Simulation summary

GGA-PBEsol run on WMoN (space group I-4m2, No. 119) finished: formation enthalpy = -0.3 eV atom⁻¹
MACE-MPA-0 (machine-learned potential) run on Mg2SSe (space group R-3m, No. 166) finished: formation enthalpy = -1.3 eV atom⁻¹
r²SCAN run on Hf3W3C5 (space group Cm, No. 8) finished: formation enthalpy = -0.6 eV atom⁻¹
GGA-PBEsol run on SnSiO4 (space group C2, No. 5) finished: formation enthalpy = -2.1 eV atom⁻¹
revTPSS run on AsP (space group R3m, No. 160) (remark: doubtful: it includes the strain energy of another functional's geometry) finished: formation enthalpy = 0.1 eV atom⁻¹
GGA-PBEsol run on antiperovskite Rb3AuO (space group Pm-3m, No. 221) finished: formation enthalpy = -0.6 eV atom⁻¹
PBE+D3(BJ) run on BiSbSeTe2 (space group R3m, No. 160) finished: formation enthalpy = -0.2 eV atom⁻¹
r²SCAN run on Sr3ZrHf2O9 (space group Cmmm, No. 65) finished: formation enthalpy = -3.7 eV atom⁻¹
GGA-PBEsol run on NbN (space group I41md) finished: formation enthalpy = -1.3 eV atom⁻¹; vs experimental value: NbN (phase not stated): formation enthalpy = -59 kcal/mol, or -1.28 eV/atom (298 K)
PET-MAD-S 1.6 (machine-learned potential) run on Ta4Zn5 (space group I4/mmm, No. 139) finished: formation enthalpy = -0.1 eV atom⁻¹
GGA-PBEsol run on Mg3CoSi2O8 (space group Pmc21, No. 26) finished: formation enthalpy = -2.6 eV atom⁻¹
GGA-PBEsol run on AlB3Sb3As (space group R3m) finished: formation enthalpy = 0.4 eV atom⁻¹
PET-OMat-S+D3(BJ) (machine-learned potential) run on PbMg5TeSSe4 (space group Cm, No. 8) finished: formation enthalpy = -1.0 eV atom⁻¹
r2SCAN+rVV10 run on PbSi4C5 (space group R3m) (remark: doubtful: it includes the strain energy of another functional's geometry) finished: formation enthalpy = 0.2 eV atom⁻¹
PET-OMAD-S (machine-learned potential) run on rock salt TaC (space group Fm-3m, No. 225) finished: formation enthalpy = -0.7 eV atom⁻¹; vs experimental value: formation enthalpy = -142.7 kJ/mol, or -0.7395 eV/atom (cubic, 298 K)
MACE-MPA-0 (machine-learned potential) run on Sn2SiGeS4Se4 (space group C2, No. 5) finished: formation enthalpy = -0.4 eV atom⁻¹